DFT results

| crystal | space group | case | functional | QTAIM charge of the Ni atom with the defect in the +2 charge state [e] | QTAIM charge of the Ni atom with the defect in the +1 charge state [e] | QTAIM charge of the Ni atom with the defect in the 0 charge state [e] |
|---|---|---|---|---|---|---|
| MgZn3Se4 | P-43m | interstitial Ni, an ordered alloy | r²SCAN | 0.63 | 0.35 | 0.05 |